Computed values

Formula, Space group, System, Method, Remark, Result
a-Al2O3 with a surface OH coverage of 7.2 per nm², -, "reaction [C4H12NSi]* + Mo(PhEt)2 → [C4H12NSi]Mo(PhEt)* + PhEt (Mo(PhEt)2 = bis(ethylbenzene)molybdenum) at a full inhibitor layer of bis(dimethylamino)dimethylsilane (bound by SiMe2(NMe2)2 + H* → SiC4H12N* + C2H7N; 1.8 per nm²), less one molecule per cell,, 1.11 nm² periodic slab, gas held at 10 Pa", transition-state theory on optB88-vdW//r2SCAN+rVV10, "not checked against measurements; crowded by its periodic images; from a constrained structure, not a true saddle; one patch of a glass that a learned potential made; the slab has a lower form; with estimated vibrations", log10 of the rate constant of the reaction from the adsorbed state in s⁻¹ (250 °C) -16.8
Al2La, "Fd-3m, No. 227", carbon at an interstitial site (C_i), LAK + defect scattering theory, not checked against measurements, residual resistivity in the dilute limit 34.1 μΩ cm per at.%
"hydroxylated bixbyite In2O3(111), with 3.4 bridging OH per nm²", -, "band of the O-H stretch of OH bonded to two In (one mode per cell) at the reacting site before the step O-H* + MoO2Cl2 → O-MoO2Cl* + HCl, 1.8 nm² cell", rev-vdW-DF2, -, mean length of the stretching bonds 0.973 Å
Os(ads) on the CsCl-type OsAl(100) surface (Al termination), -, "bulk-terminated, minimum-surface-energy termination", DFT-r2SCAN, not checked against measurements; uses lower magnetic states in which it wasn't relaxed, Vineyard attempt frequency 180 THz; magnitude of the saddle's imaginary frequency 2.5 THz
4H-SiC, P63mc, "Ni on C's site, on the 2a site with 4 Si neighbours at a mean 1.89 Å", DFT-HSE06, this method missed its lab check on levels, zero phonon line (hole capture at charge +1) 1.66 eV; relaxation energy (hole capture at charge +1) 0.75 eV; mean phonon energy (hole capture at charge +1) 52 meV; classical barrier to nonradiative capture (hole capture at charge +1) 0.27 eV; emission peak if radiative (hole capture at charge +1) 0.91 eV; emission width at 300 K (hole capture at charge +1) 0.53 eV
reaction ZrF4(g) + SiH4(g) → Zr(SiH3)F3(g) + HF(g), -, -, transition-state theory with Eckart tunneling on CCSD(T)//ωB97X-D3(BJ), "not checked against measurements; its basis overbinds saddles with such heavy atoms, so the barrier is probably too low", "log10 of the rate constant in cm³ molecule⁻¹ s⁻¹ (100 °C, high-pressure limit) -41.2; log10 of the rate constant in cm³ molecule⁻¹ s⁻¹ (200 °C, high-pressure limit) -35.0; log10 of the rate constant in cm³ molecule⁻¹ s⁻¹ (300 °C, high-pressure limit) -30.9; log10 of the rate constant in cm³ molecule⁻¹ s⁻¹ (400 °C, high-pressure limit) -28.0"
"RuCp2 adsorbed on bare cubic TaN(100), distorted", -, "molecular adsorption, coverage 0.65 nm⁻²", r2SCAN+rVV10, "the thin slab distorts; the surface is metastable, as it has a lower form", deformation energy of the surface 0.04 eV; deformation energy of the adsorbate 0.01 eV; interaction energy of the deformed adsorbate and surface -0.94 eV; nonlocal dispersion term of the adsorption energy -0.55 eV
fully strained (unrelaxed in-plane) epitaxial Fe layer on Ru(0001), -, -, rev-vdW-DF2, the same calculation in r2SCAN+rVV10 missed its lab check on wetting, "energy per atom to add monolayer 1 from the unstrained bulk metal (negative if it wets) 0.16 eV; change in surface energy from the first monolayer, against the bulk metal 0.40 J/m²; binding energy per atom of the first monolayer against free atoms (positive if bound) 4.87 eV; energy per atom to bury the first monolayer under the substrate's top layer 0.10 eV"
amorphous phosphosilicate with a 1:8 phosphorus-to-silicon atom ratio (represented by Si32P4O74), -, "reaction P=O + H2O → P(OH)-OH of one molecule with one P=O bond, at the bond with the most stable TS found", r2SCAN+rVV10, "barely checked against measurements; the glass is a bond-switching model; probably about 0.2 eV too low, to judge by coupled cluster on molecules", activation barrier (from the molecule's lowest state beside the bond) 1.27 eV
pristine Ru(0001), -, "tetrakis(dimethylamido)hafnium adsorbed on a full inhibitor layer of trimethoxy(propyl)silane (bound by Si(nPr)(OMe)3 → SiC6H15O3* + ½ H2; 1.9 per nm²), less one molecule per cell,, 1.57 nm² periodic slab, gas held at 10 Pa", transition-state theory on rev-vdW-DF2//r2SCAN+rVV10, not checked against measurements; with estimated vibrations, "log10 of the equilibrium fractional coverage by the intact molecule, ignoring reactions (250 °C) -5.0"
gaseous CH3C(CH2)(CH3)NHNH2, -, -, ωB97M-V//ωB97X-D3(BJ), not checked against measurements, adiabatic electron affinity 0.61 eV
the reaction AlH(CH3)Cl* → AlHCl* + CH3* on Al/Rh-terminated RhAl(110), -, -, r2SCAN+rVV10//rev-vdW-DF2, this method puts whole depositions too far uphill; a bond is so stretched that an adsorbate may be little more than its pieces, reaction energy (each species adsorbed separately) 0.09 eV
amorphous In-Ga-Zn oxide (In:Ga:Zn = 3:1:2), -, "Ga atom (bonded to 4 O; 3.01 Å from the defect) at an O vacancy holding two H (charge 0; as two H on metals; the missing O was bonded to 4 In; nearest metals In at 1.9 Å, In at 2.2 Å, In at 2.4 Å, In at 2.4 Å and Ga at 3.4 Å)", DFT-r2SCAN, such values missed their lab check; a learned potential made the glass, quadrupole coupling C_Q of ⁷¹Ga 11.3 MHz; field-gradient asymmetry η 0.67
non-crystalline Al2O3 layer over a non-crystalline InGaZnO4 underlayer, -, O atom (bonded to 4 Al at 1.85 to 1.98 Å; 4.0 Å from the defect's centre; 1.1 Å into the amorphous Al2O3 from the interface) at an O vacancy (charge +2; 5.1 Å into the amorphous Al2O3 from the interface) in a stack, PBEsol ΔSCF on HSE06 geometries, atoms' shifts narrowly missed their lab check; one small model of the interface; includes a wider rearrangement of the stack; the band offset between the layers probably has the wrong sign; not converged with the cell's size, core-level O 1s binding-energy shift (relative to the mean line inside the amorphous InGaZnO4 without the defect) 2.22 eV; initial-state part of the O 1s shift (relative to the mean line inside the amorphous InGaZnO4 without the defect) 0.90 eV
Rh (rhodium metal), "Fm-3m, No. 225", "close-packed step with a triangular microfacet (type B) between (111) terraces, non-reconstructed (221) vicinal slab, 1 ML step height, 7.7 Å terrace width", LDA on rescaled PBEsol geometries, the same calculation in r2SCAN+rVV10 missed its lab check, step formation energy per period 550 meV; step formation energy per length 207.2 meV/Å
amorphous HfO2 surface at a coverage of 6.7 OH per nm², -, "F atom (in C5HF6O2; bonded to C; one of 6 alike) of reacted hexafluoroacetylacetone (enol) (split into C5HF6O2 (on Hf) and H (on O)), surface coverage 0.84 nm⁻²", r2SCAN on r2SCAN+rVV10 geometries, "one small patch, and a learned potential made the glass; other products may be lower", "Bader charge of F (ground state) -0.67 e; Bader charge of F (with the core hole, counting its charge) 0.06 e; adsorbate's gain of Bader electrons with the core hole (which overstates the charge transfer) 0.07; range of the initial-state F 1s shifts over the like atoms (highest less lowest) 0.51 eV"
gas-phase oxidative addition of SiH2Cl2 to RhCl(PF3) to form Rh(SiH2Cl)Cl2(PF3), -, -, ωB97X-D3(BJ), -, "Si-Cl distance (broken bond, in the product) 3.31 Å; Si-Cl Mayer bond order (broken bond, in the product) 0.00; Rh-Si distance (new bond in the product) 2.25 Å; Rh-Si Mayer bond order (new bond in the product) 1.01; Rh-Cl distance (new bond in the product) 2.28 Å; Rh-Cl Mayer bond order (new bond in the product) 0.96"
theta-CuGa2, P4/mmm, r2SCAN structure, r2SCAN with spin–orbit coupling, -, ballistic conductance per area (across the (001) plane) 0.610 ×10¹⁵ S/m²; ballistic conductance per area (across the (100) plane) 0.780 ×10¹⁵ S/m²; ballistic conductance per area (across the (110) plane) 0.811 ×10¹⁵ S/m²; ballistic conductance per area (across the (101) plane) 0.753 ×10¹⁵ S/m²; ballistic conductance per area (across the (111) plane) 0.803 ×10¹⁵ S/m²
an extra K atom in amorphous CaMgSi2O6, -, "charge +1, Fermi level at mid-gap, mean over cells' lowest sites", DD-PBE0 on r2SCAN geometries, not checked against measurements; a learned potential made the glass, solution energy (against a free K atom) -2.87 eV
free pair of neutral krypton and molybdenum atoms, -, "lowest state found, referenced to the free atoms", scalar-relativistic r2SCAN, not checked against measurements, interaction energy (0.7 Å apart) 737.7 eV; interaction energy (0.8 Å apart) 464.8 eV; interaction energy (0.9 Å apart) 300.5 eV; interaction energy (1 Å apart) 195.9 eV; interaction energy (1.1 Å apart) 129.4 eV; interaction energy (1.2 Å apart) 86.20 eV
amorphous InGaZnO4, -, "O atom (bonded to 2 In and 1 Zn; to 2 In, 1 Ga and 1 Zn without the defect; 1.92 Å from the defect) at interstitial H (charge +1; as a hydroxyl; nearest metals Ga at 2.3 Å, Zn at 2.4 Å, Zn at 2.6 Å, In at 2.8 Å and In at 2.8 Å)", HSE06 on r2SCAN geometries, such values missed their lab check; a learned potential made the glass; includes a lasting rearrangement of the glass, quadrupole coupling C_Q of ¹⁷O 5.28 MHz
amorphous 2:1:3 indium-gallium-zinc oxide, -, "O atom (bonded to 1 In, 1 Ga and 2 Zn; 3.19 Å from the defect) at an O vacancy holding one H (charge +1; as H on metal; the missing O was bonded to 1 In, 1 Ga and 2 Zn; nearest metals Ga at 1.8 Å, Zn at 2.0 Å, Zn at 2.4 Å, In at 2.6 Å and Zn at 3.5 Å)", DFT-r2SCAN, "not checked against measurements; a learned potential made the glass; without the cell's charged background, about 0.2 eV higher per unit of positive charge; with the core hole its sign may differ", initial-state O 1s binding-energy shift (relative to its element's mean in the defect-free film) 0.79 eV; initial-state O 1s binding-energy shift (relative to the same atom without the defect) 0.13 eV
gas-phase reaction InMe2(NC4H8) → InMe2 + NC4H8, -, NC4H8: pyrrolidino, a collision-limit estimate on ωB97M-V//PBE0-D3(BJ), not checked against measurements, log10 of an upper bound on the high-pressure rate constant in s⁻¹ (200 °C) -9.1; log10 of an upper bound on the high-pressure rate constant in s⁻¹ (300 °C) -4.0; log10 of an upper bound on the high-pressure rate constant in s⁻¹ (400 °C) -0.5
monoclinic (P21/c) Hf0.5Zr0.5O2 with Ga on 6.25% and Sc on 6.25% of cation sites and compensating vacancies on 3.12% of O sites, -, "fully relaxed Hf14Zr14Ga2Sc2O62 supercell, one special quasi-random structure", HSE06 on r2SCAN+rVV10 geometries, not checked against measurements, calculated band gap (counting any defect levels) 5.29 eV
the reaction Ir(cyclo[C(CHCH3)CHCHCHCH])(chd)* → Ir(chd)* + cyclo[C(CHCH3)CHCHCHCH]* on Ir(211), -, "chd: 1,3-cyclohexadiene", harmonic transition-state theory on r2SCAN+rVV10//rev-vdW-DF2, "the same calculation in rev-vdW-DF2 missed its lab check on barriers; an earlier saddle may be higher; no saddle, and the path may rise further", "log10 of the forward rate constant in s⁻¹ (200 °C) 11.6; log10 of the forward rate constant in s⁻¹ (300 °C) 11.8; log10 of the forward rate constant in s⁻¹ (400 °C) 11.9; log10 of the backward rate constant in s⁻¹ (300 °C, per site at unit coverages) 4.4"
the first transition state in the aqueous cleavage of the Si-N bond of Si(OH)3-N(SiH3)2 (a cluster model of silicon nitride) by F⁻ with NH4⁺, -, "3 further explicit waters, etchant at 1 mol/L, its parts already together, associative path; at this point: Si-F forms", B3LYP-D4/C-PCM, -, Si-N distance (bond to the leaving group) 1.733 Å; magnitude of the imaginary frequency 127 cm-1; Si-F distance (forming bond) 2.172 Å; angle between the forming bond and the bond to the leaving group 83 degrees
cubic diamond (carbon), -, "bismuth at a substitutional site (BiC), [defect] = 1×10²⁰ cm⁻³, q = +1, ignoring scattering from mobile carriers", HSE06 (partly with r2SCAN force constants) + T-matrix and Boltzmann transport, "the same calculation in r2SCAN missed its lab check on dopants that give free carriers; from a small supercell, whose images affect the defect strongly", mean phonon-defect scattering rate (4 THz) 81 ns⁻¹; mean phonon-defect scattering rate (6 THz) 400 ns⁻¹; mean phonon-defect scattering rate (8 THz) 84 ns⁻¹; mean phonon-defect scattering rate (12 THz) 61 ns⁻¹; mean phonon-defect scattering rate (16 THz) 100 ns⁻¹; mean phonon-defect scattering rate (24 THz) 110 ns⁻¹
amorphous 2:2:1 indium-gallium-zinc oxide, -, "H atom (neighbours In at 1.75 Å (which has 3 O); nearest O at 2.75 and 2.99 Å) at interstitial H (charge -1; as H on metal; nearest metals In at 1.7 Å, In at 3.1 Å, In at 3.2 Å, Ga at 3.4 Å and Ga at 3.5 Å)", LAK on r2SCAN geometries, "such values missed their lab check, which had only other elements; a learned potential made the glass; usually not the lowest form at this charge; includes a lasting rearrangement of the glass", quadrupole coupling C_Q of ²H 0.058 MHz; field-gradient asymmetry η 0.09
α-quartz silicon dioxide, "P3221, No. 154", "hydrogen at an interstitial site (H_i), charge 0, spin 1/2, about C2 symmetry, nucleus: O with 2 Si at 1.61 to 1.62 Å, 2.42 Å from the atom with the most spin, mean of 2 alike", PBEsol on HSE06 geometries, this charge is never the stable one, isotropic ¹⁷O hyperfine coupling a -8.69 MHz; axial ¹⁷O hyperfine coupling b (A∥ = a + 2b) -5.03 MHz; quadrupole coupling eQVzz/h of ¹⁷O -5.18 MHz; net spin on the atom (in its Voronoi cell) 0.028 electrons
Cu at the Σ7 (321)[-111] symmetric tilt grain boundary in fcc Al, -, one solute atom per 1.19 nm², DFT-r2SCAN, only its sign was checked against measurements, Rice-Wang change in the work of separation per solute atom (negative if embrittling) (solute left where the cleavage finds it) 0.36 eV; change in the work of separation per area (solute left where the cleavage finds it) 0.05 J/m²
surface decomposition of SiHOCH3* to SiOCH3* + H* on the Si termination of NbSi2(10-12), -, -, harmonic transition-state theory on RPBE//rev-vdW-DF2, the surface itself rearranges, log10 of the forward rate constant in s⁻¹ (200 °C) 13.0; log10 of the forward rate constant in s⁻¹ (300 °C) 13.1; log10 of the forward rate constant in s⁻¹ (400 °C) 13.1
NH3 on Cp-precovered Mo(110) (1.7 Cp/nm²), -, slab cell with a surface area of 1.75 nm², optB88-vdW//rev-vdW-DF2, the same calculation in rev-vdW-DF2 missed its lab check on clean surfaces, adsorption energy (negative if bound) -0.92 eV